Simulation summary

formula; space group; theory; result
Ba1 Cr1 F8 Sn2; P-1; r2SCAN+U+rVV10; "NN Cr–F separation 1.94 angstrom; NN Sn–F separation 2.18 angstrom; NN Ba–F separation 2.65 angstrom"
F8 Fe1 Sb2; P-1; r2SCAN+U+rVV10; "NN Sb–F separation 1.98 angstrom; NN Fe–F separation 2.00 angstrom"
Co1 Na5 O2 S1; P4/mmm; DFT (r2SCAN); "NN Co–O separation 1.74 angstrom; NN Na–O separation 2.24 angstrom; NN Na–S separation 3.02 angstrom"
Gd2 Hf2 O5 S2; I4/mmm; DFT (r2SCAN); "NN Hf–O separation 1.94 angstrom; NN Gd–O separation 2.51 angstrom; NN Gd–S separation 2.89 angstrom"
Mn1 O6 Pd3; Cmmm; r2SCAN+U; "NN Pd–O separation 1.96 angstrom; NN Mn–O separation 2.19 angstrom"
orthorhombic AgSCN; -; DFT (r2SCAN); "NN C–N separation 1.17 angstrom; NN C–S separation 1.65 angstrom; NN Ag–N separation 2.19 angstrom"
Mo2 O8 Sc1 Tl1; P-3m1; DFT (r2SCAN); "NN Mo–O separation 1.72 angstrom; NN Sc–O separation 2.09 angstrom; NN Tl–O separation 2.97 angstrom"
C4 Rh1 Sc3; C2/m; DFT (r2SCAN); "minimum C–C interatomic distance 1.43 angstrom; NN Rh–C separation 2.19 angstrom; NN Sc–C separation 2.34 angstrom"
B3 Ga2 Li2 O9 Rb1; P2/c; DFT (r2SCAN); "NN B–O separation 1.33 angstrom; NN Ga–O separation 1.83 angstrom; NN Li–O separation 1.85 angstrom; NN Rb–O separation 2.99 angstrom"
O3 Sm1 Ti1; Pnma; r2SCAN+U; "NN Ti–O separation 2.03 angstrom; NN Sm–O separation 2.31 angstrom"
Sr2PdF6; Cmce; DFT (r2SCAN); "NN Pd–F separation 1.98 angstrom; NN Sr–F separation 2.47 angstrom"
alpha-LiNH2; -; DFT (r2SCAN); "NN N–H separation 1.02 angstrom; NN Li–N separation 2.04 angstrom"
B1 H10 Li4 N3; I2_13; DFT (r2SCAN); "NN N–H separation 1.02 angstrom; NN B–H separation 1.22 angstrom; NN Li–H separation 2.00 angstrom; NN Li–N separation 2.05 angstrom"
gaudefroyite (Ca4Mn3O3(BO3)3(CO3)); -; r2SCAN+U; "NN C–O separation 1.29 angstrom; NN B–O separation 1.38 angstrom; NN Mn–O separation 1.88 angstrom; NN Ca–O separation 2.33 angstrom"
Ba2Hf7O16; R-3; DFT (r2SCAN); "NN Hf–O separation 2.04 angstrom; NN Ba–O separation 2.67 angstrom"
Sr2Hf3O8; C2/m; DFT (r2SCAN); "NN Hf–O separation 2.04 angstrom; NN Sr–O separation 2.46 angstrom"